First-principles data

Br1 Hg1 In1 (space group F-43m, no. 216) by LDA => average electron effective mass 0.40 m₀
HfZrPtS6 (space group P3m1) by r2SCAN+rVV10 => average electron effective mass 0.64 m₀
Ru4As6BiP (space group Cm) by HSE => average electron effective mass 0.61 m₀
Ag2 In1 O4 Sc1 (space group P-3m1, no. 164) by r²SCAN => average electron effective mass 0.40 m₀
Br1 Cl2 Rb1 (space group R-3m, no. 166) by r²SCAN => average electron effective mass 1.15 m₀
PZT 50/50 (space group Pm, no. 6) by r²SCAN => average electron effective mass 0.63 m₀
Al1 H3 K3 Sb3 Sc2 (space group R3, no. 146) by HSE => average electron effective mass 0.97 m₀
Hg1 In2 Se1 Te3 (space group Cm, no. 8) by r2SCAN+D3(BJ) => average electron effective mass 0.11 m₀
S1 Se2 Te1 Zn4 (space group P-4m2, no. 115) by HISS+SOC => average electron effective mass 0.15 m₀
Ba1 K2 O7 Ta2 (space group I4/mmm, no. 139) by SCAN+rVV10 => average electron effective mass 0.45 m₀
Ag4 Br5 Na1 (space group I4/mmm, no. 139) by r²SCAN => average electron effective mass 0.24 m₀
Cs3 La3 S5 Te1 (space group Cm, no. 8) by LDA (remark: doubtful) => average electron effective mass 0.75 m₀
As1 Br6 Cs1 Li2 (space group R-3, no. 148) by GGA-PBEsol => average electron effective mass 0.74 m₀
RbCdIrBrCl5 (space group P1) by GGA-PBEsol => average electron effective mass 2.25 m₀
Mg1 Pb3 S2 Se2 (space group Pmm2, no. 25) by HSE => average electron effective mass 0.15 m₀
Al1 In2 N5 Sc2 (space group C2/m, no. 12) by GAM => average electron effective mass 0.53 m₀
F6 Mg1 Tl2 Zn1 (space group Fm-3m, no. 225) by r²SCAN => average electron effective mass 0.47 m₀
SrTaNO2 (space group P4mm) by GGA-PBEsol => average electron effective mass 0.47 m₀
Ag1 Ba2 Sb1 (space group R3m, no. 160) by LDA => average electron effective mass 0.32 m₀
Br2 Hf2 Hg1 I2 (space group C2/m, no. 12) by r²SCAN (remark: doubtful) => average electron effective mass 0.59 m₀
Al2 Ge1 Mg1 N4 (space group I-42m, no. 121) by TPSS => average electron effective mass 0.33 m₀
MgZrSe2 (space group P63/mmc) by GGA-PBEsol => average electron effective mass 0.57 m₀
Ca1 F8 Pb3 (space group Pm-3m, no. 221) by GGA-PBEsol => average electron effective mass 2.34 m₀
In1 Lu3 S6 (space group R3, no. 146) by r2SCAN+D3(BJ) => average electron effective mass 0.78 m₀
Cd1 Cs2 La2 S6 Zn1 (space group Amm2, no. 38) by r2SCAN+D4 => average electron effective mass 0.40 m₀
BaCa2Zn3O3S3 (space group R3) by WC => average electron effective mass 0.24 m₀
O6 Pd2 Ti1 (space group P-31m, no. 162) by AM05+U => average electron effective mass 0.71 m₀
As1 B4 P2 Sb1 (space group Amm2, no. 38) by GFN1-xTB (tight binding) (remark: doubtful) => average electron effective mass 0.34 m₀
Be2SnPbP4 (space group I-4) by EV93 => average electron effective mass 0.35 m₀
Cd1 Mg1 S4 Zn2 (space group P3m1, no. 156) by r2SCAN+D3(BJ) => average electron effective mass 0.21 m₀
BaSrSn (space group F-43m) by LDA => average electron effective mass 1.12 m₀
As2 Hg1 K2 Na2 (space group R-3m, no. 166) by PBEsol+SOC => average electron effective mass 0.24 m₀